DFT results

initially bare TiN(100), then modified (N replaced by 3 F: 1.4 per nm²), recoil ejection of F from the surface, kick along the outward normal to the F atom, which has 5 F-Ti bonds to the surface and lies 2.01 Å below the highest atom, 0.71 nm² cell at 0 K, one trajectory after a recoil of 9.946 eV | r2SCAN molecular dynamics | gain in potential energy (at 50.36 fs): 5.59 eV | gain in potential energy (at 60.09 fs): 6.66 eV | gain in potential energy (at 72.62 fs): 7.28 eV
initially bare monoclinic HfO2(-111), then modified (O replaced by 2 Br: 0.8 per nm²), recoil ejection of HfBr2 from the surface, kick along the outward normal to the group HfBr2 as a whole with ligands that it shared with its neighbours, which has 5 Hf-O and 3 Br-Hf bonds to the surface and whose Hf lies 1.98 Å below the highest atom, 1.31 nm² cell at 0 K, one trajectory after a recoil of 18.18 eV | r2SCAN molecular dynamics | gain in potential energy (at 16.56 fs): 1.86 eV | gain in potential energy (at 34.43 fs): 4.52 eV | gain in potential energy (at 55.43 fs): 6.66 eV | gain in potential energy (at 76.43 fs): 7.59 eV | gain in potential energy (at 103.42 fs): 9.38 eV | gain in potential energy (at 133.42 fs): 10.71 eV
amorphous Al₂O₃ bearing F, in a rearranged configuration, one impact of a neutral 50 eV Ar atom, normally incident, offset 0.1 Å from the centre of the widest interatomic gap at the top, straight-line path 0.39 Å from the Al 1.4 Å below the top and 1.55 Å from the O 0.9 Å below the top, Ts = 0 K, depth positive into the host from its highest atom, negative above | r2SCAN molecular dynamics (remark: one trajectory, not a mean; a learned potential made the glass) | gain in potential energy (at 0.8 fs): -0.03 eV | gain in potential energy (at 5 fs): -0.02 eV | gain in potential energy (at 9.2 fs): 0.43 eV | gain in potential energy (at 13.4 fs): 3.50 eV | gain in potential energy (at 18.6 fs): 23.59 eV | gain in potential energy (at 19.6 fs): 25.35 eV